Mn2P2S7 (C2)
functional: r2SCAN meta-GGA
electron effective mass at 10° from [101]: 1.2 mₑ
m_e* along b: 2.0 mₑ
electron effective mass at 4° from [10−1]: 3.4 mₑ

La2Sc2Sb2P (I4/mmm)
functional: r²SCAN+rVV10
antimony 5s occupation number per atom: 1.6
Sb 5s-band center vs. E_F (occupied states): -9.64 eV
antimony 5p occupation number per atom: 3.9
Sb 5p-band center vs. E_F (occupied states): -2.85 eV
phosphorus 3p occupation number per atom: 3.8
P 3p-band center vs. E_F (occupied states): -3.81 eV